Task: estimate the HSE06 result for Zn3V2Si4O14 [C2/c].
Answer: computed band gap 3.03 eV

Q: What does r2SCAN give for HfNiRhGa [F-43m]?
A: The formation energy is -0.70 eV per atom.

Task: estimate the r2SCAN result for TaRh5In4 [P4/mmm].
Answer: electrons per atom (filled shells, Ta 5d) 3.7, band centre from the Fermi level (filled shells, Ta 5d) -3.30 eV, electrons per atom (filled shells, Rh 4d) 8.4, band centre from the Fermi level (filled shells, Rh 4d) -2.69 eV, electrons per atom (filled shells, In 5s) 1.0 and band centre from the Fermi level (filled shells, In 5s) -6.95 eV

Q: What does r2SCAN+rVV10 give for RuNbTe [No. 166]?
A: The states at the Fermi level is 0.62 per eV per atom.